First-principles data

| crystal | case | method | remark | result |
|---|---|---|---|---|
| hydrogen interstitial (H_i) in amorphous Ga-Zn oxide with Ga:Zn = 2:1 | averaged over 8 sites with the hydroxyl O coordinated by 1 Ga and 2 Zn | HSE06 | a learned potential made the glass; not checked against measurements | E_a,min (single proton hop to another O, q = +1) 0.53 eV |
| hydrogen interstitial (H_i) in amorphous Ga-Zn oxide with Ga:Zn = 1:5 | averaged across sites | r²SCAN | a learned potential made the glass; not checked against measurements | E_a,min (single proton hop to another O, q = +1) 0.75 eV; minimum one-step diffusion barrier for H hopping between metal neighbors in the -1 charge state 0.79 eV |
| interstitial H in amorphous In-Zn oxide (In:Zn = 1:2) | mean over sites | HSE06 | a learned potential made the glass; not checked against measurements; in r2SCAN it would probably ionise first at some sites; a larger cell would probably lower r2SCAN's barrier at some sites | minimum one-step diffusion barrier for H hopping between metal neighbors in the -1 charge state 0.70 eV |
| one H substituting for O in amorphous In-Ga-Zn oxide (In:Ga:Zn = 2:3:1) | averaged across sites | HISS | a learned potential made the glass; not checked against measurements; in r2SCAN it would probably ionise first at some sites | E_a,min of the single hop from H on metal to hydroxyl, q = +1 1.52 eV; minimum one-step diffusion barrier for H hopping between metal neighbors in the +1 charge state 1.33 eV |
| an O vacancy holding one H in amorphous Ga-Zn oxide (Ga:Zn = 5:1) | mean over 4 sites with 2 Ga + 1 Zn around the site | HSE06 | a learned potential made the glass; not checked against measurements | minimum one-step diffusion barrier for H hopping between metal neighbors in the +1 charge state 1.97 eV |
| O vacancy in amorphous In–Ga–Zn–O with a cation ratio In:Ga:Zn of 3:1:2 | site-averaged, N = 4, O-site neighbors: 1 In, 1 Ga, 2 Zn | HSE06 | a learned potential made the glass; not checked against measurements | minimum single-hop barrier for vacancy migration, q = +2 0.84 eV |
| hydrogen interstitial (H_i) in amorphous In-Ga oxide with In:Ga = 2:1 | 3-In environment, 3-site mean | HSE06 | a learned potential made the glass; not checked against measurements; in r2SCAN it would probably ionise first at some sites | minimum one-step diffusion barrier for H hopping between metal neighbors in the -1 charge state 0.72 eV |
| hydrogen interstitial (H_i) in low-density amorphous InGaZnO4, density 4.75 g/cc | site-averaged (3 sites) with 1 In + 1 Zn in the surrounding shell | HSE06 | a learned potential made the glass; not checked against measurements; in r2SCAN it would probably ionise first at some sites | minimum one-step diffusion barrier for H hopping between metal neighbors in the -1 charge state 0.56 eV |
| one H substituting for O in amorphous In-Ga-Zn oxide (In:Ga:Zn = 1:1:4) | averaged across sites | HSE06 (relaxed in HSE06) | a learned potential made the glass; not checked against measurements; in r2SCAN it would probably ionise first at some sites | E_a,min of the single hop from H on metal to hydroxyl, q = +1 1.37 eV; minimum one-step diffusion barrier for H hopping between metal neighbors in the +1 charge state 1.83 eV |
| interstitial H in amorphous In-Zn oxide (In:Zn = 1:5) | mean over 4 sites with 1 In + 1 Zn around the site | HSE06 | a learned potential made the glass; not checked against measurements; in r2SCAN it would probably ionise first at some sites; a larger cell would probably lower r2SCAN's barrier at some sites | minimum one-step diffusion barrier for H hopping between metal neighbors in the -1 charge state 0.90 eV |
| an interstitial H2 molecule in amorphous In-Ga-Zn oxide (In:Ga:Zn = 1:2:1) | mean over sites beside voids | HISS | a learned potential made the glass; not checked against measurements | smallest single-jump activation barrier for converting H2 into one metal-coordinated H and one OH (q = 0) 0.62 eV; barrier height of the easiest single hop of H2 to a new site, charge state 0 0.98 eV |
| interstitial H2 molecule in a-InGaZnO of composition In:Ga:Zn = 4:2:3 | mean over sites next to voids | r²SCAN | a learned potential made the glass; not checked against measurements | smallest single-jump activation barrier for converting H2 into one metal-coordinated H and one OH (q = 0) 0.46 eV; barrier height of the easiest single hop of H2 to a new site, charge state 0 1.48 eV |
| one H substituting for O in amorphous In-Ga-Zn oxide (In:Ga:Zn = 10:1:1) | averaged across sites | HSE06 | a learned potential made the glass; not checked against measurements; in r2SCAN it would probably ionise first at some sites | E_a,min of the single hop from H on metal to hydroxyl, q = +1 1.12 eV; minimum one-step diffusion barrier for H hopping between metal neighbors in the +1 charge state 1.63 eV |
| H2 interstitial in amorphous In-Zn oxide with a cation ratio of In:Zn = 1:1 | mean over sites next to voids | DD-PBE0 | a learned potential made the glass; not checked against measurements | smallest single-jump activation barrier for converting H2 into one metal-coordinated H and one OH (q = 0) 0.42 eV; barrier height of the easiest single hop of H2 to a new site, charge state 0 1.09 eV |
| O vacancy occupied by a single H atom in a-In2O3 | averaged across sites | r²SCAN | a learned potential made the glass; not checked against measurements; in r2SCAN it would probably ionise first at most sites | minimum one-step diffusion barrier for H hopping between metal neighbors in the +1 charge state 1.74 eV |
| missing oxygen atom in amorphous In-Zn oxide with an In-to-Zn atomic ratio of 5:1 | averaged across sites | r²SCAN | a learned potential made the glass; not checked against measurements | minimum single-hop barrier for vacancy migration, q = +2 0.54 eV |